{"compound": "BiY₃Te₂", "space_group": "No. 12", "method": "r²SCAN+SOC", "density of states within about 0.2 eV of the Fermi level [states/eV per atom]": 0.485}
{"compound": "Ga₆ZnMg", "space_group": "No. 123", "system": "Si replacing Ga (next to 8 Ga, 2 Mg and 2 Zn), 1 in 24", "method": "PBEsol", "density of states within about 0.4 eV of the Fermi level [states/eV per atom]": 0.362}
{"compound": "BiCaS₂Br", "space_group": "No. 12", "method": "r2SCAN", "hole mass (harmonic mean over directions) [m_e]": 2.420}
{"compound": "SnGa₃Zn₄La₂", "space_group": "No. 21", "system": "Sr replacing La, 1 in 6", "method": "PBEsol", "density of states within about 0.4 eV of the Fermi level [states/eV per atom]": 0.298}
{"compound": "NiAs-type CuSn", "space_group": "No. 194", "method": "HSEsol", "density of states within about 0.4 eV of the Fermi level [states/eV per atom]": 0.274}
{"compound": "ZnYMgCa", "space_group": "No. 216", "system": "(110) surface, 7.8 Å film", "method": "MS1", "remark": "doubtful: it includes the strain energy of another functional's geometry", "surface energy [J/m2]": 0.83}
{"compound": "cubic perovskite TiSrO₃", "system": "Gd replacing Sr, 1 in 8", "method": "r2SCAN", "remark": "doubtful: the cell's symmetry or starting geometry may have kept it from a lower structure", "substitution energy [eV]": -0.14}
{"compound": "CaAu4Al8Si", "space_group": "P4mm", "system": "Ag substituting for Au (site 4 of 4), 1 in 8", "method": "PET-OMAD-S (machine-learned potential)", "substitution energy [eV]": 1.07}